Calculated properties

rev-vdW-DF2 gives an ordered monolayer of the thiol C4H10S (R-SH → RS* + ½ H2, R = butyl) on bare TiN(100) surface (remark: not checked against measurements; a small difference, which magnifies errors) a reaction energy per additional molecule as coverage goes from 3.20 to 3.74 nm⁻² (negative if favourable) of -1.1 eV and a reaction energy per additional molecule as coverage goes from 3.74 to 4.48 nm⁻² (negative if favourable) of -1.5 eV.
optB88-vdW//r²SCAN+rVV10 predicts that an inhibitor layer of methanethiol (bound by MeSH + OH* → CH3S* + H2O) on amorphous Al2O3 surface bearing 7.2 OH groups per nm² (A = 1.11 nm² per cell) (remark: r2SCAN+rVV10 missed its lab check on layers' densities and losses; one patch of a glass that a learned potential made; the slab has a lower form) has a reaction energy per newly adsorbed molecule as the surface density rises from 0 to 0.9 molecules/nm² of 0.20 eV, a reaction energy per newly adsorbed molecule as the surface density rises from 0.9 to 1.8 molecules/nm² of 0.21 eV, a reaction energy per newly adsorbed molecule as the surface density rises from 1.8 to 2.7 molecules/nm² of 0.07 eV and a reaction energy per newly adsorbed molecule as the surface density rises from 2.7 to 3.6 molecules/nm² of 0.30 eV.
RPBE//r²SCAN+rVV10 predicts that an inhibitor layer of methanethiol (bound by MeSH → CH3S* + ½ H2) on clean W(110) surface (A = 1.48 nm² per cell) (remark: r2SCAN+rVV10 missed its lab check on layers' densities and losses; its electronic state is in doubt) has a reaction energy per newly adsorbed molecule as the surface density rises from 0 to 0.7 molecules/nm² of -1.70 eV, a reaction energy per newly adsorbed molecule as the surface density rises from 0.7 to 1.3 molecules/nm² of -1.65 eV, a reaction energy per newly adsorbed molecule as the surface density rises from 1.3 to 2 molecules/nm² of -1.64 eV, a reaction energy per newly adsorbed molecule as the surface density rises from 2 to 2.7 molecules/nm² of -1.51 eV, a reaction energy per newly adsorbed molecule as the surface density rises from 2.7 to 4 molecules/nm² of -1.41 eV and a reaction energy per newly adsorbed molecule as the surface density rises from 4 to 4.7 molecules/nm² of -1.04 eV.
rev-vdW-DF2 predicts that an ordered monolayer of the sulfonic acid C8H18O3S (R-SO3H → RSO3* + H*, R = octyl, H* on a surface anion) on bare monoclinic HfO2(001) substrate (remark: not checked against measurements; a small difference, which magnifies errors; at one density or more, includes a rearrangement of the surface) has a reaction energy per additional molecule as coverage goes from 2.53 to 3.79 nm⁻² (negative if favourable) of -3.2 eV.
optB88-vdW on rev-vdW-DF2 geometries predicts that an ordered monolayer of the thiol C8H18S (R-SH → RS* + H*, R = octyl, H* on a surface anion) on bare monoclinic WO3(001) (remark: not checked against measurements; a small difference, which magnifies errors; at one density or more, protons moved, so the layer isn't quite the equation's product) has a reaction energy per additional molecule as coverage goes from 1.84 to 3.69 nm⁻² (negative if favourable) of -2.0 eV.
rev-vdW-DF2 gives an ordered monolayer of the phosphonic acid C2H7O3P (R-PO(OH)2 → RPO3H* + ½ H2, R = ethyl) on bare Cu(100) surface (remark: not checked against measurements; a small difference, which magnifies errors; at one density or more, a proton has passed between the heads, so the equation gives their average form) a reaction energy per additional molecule as coverage goes from 4.51 to 5.26 nm⁻² (negative if favourable) of -1.9 eV.
optB88-vdW//r²SCAN+rVV10 predicts that an inhibitor layer of pinacolborane (bound by HBpin → BC6H12O2* + ½ H2) on bare Mo(110) (1.54 nm² cell) (remark: r2SCAN+rVV10 missed its lab check on layers' densities and losses; its electronic state is in doubt; this form may be reached only by further steps) has a reaction energy per newly adsorbed molecule as the surface density rises from 2.6 to 3.3 molecules/nm² of 3.96 eV.
r²SCAN+rVV10 gives an inhibitor layer of pivalic acid (bound by tBuCOOH → C5H9O2* + ½ H2) on bare Ru(0001) (1.57 nm² cell) (remark: this method missed its lab check on layers' densities and losses) a reaction energy per newly adsorbed molecule as the surface density rises from 0 to 0.6 molecules/nm² of -1.71 eV, a reaction energy per newly adsorbed molecule as the surface density rises from 0.6 to 1.3 molecules/nm² of -1.77 eV, a reaction energy per newly adsorbed molecule as the surface density rises from 1.3 to 1.9 molecules/nm² of -1.74 eV, a reaction energy per newly adsorbed molecule as the surface density rises from 1.9 to 2.5 molecules/nm² of -1.71 eV, a reaction energy per newly adsorbed molecule as the surface density rises from 2.5 to 3.2 molecules/nm² of -1.66 eV and a reaction energy per newly adsorbed molecule as the surface density rises from 3.2 to 3.8 molecules/nm² of -1.01 eV.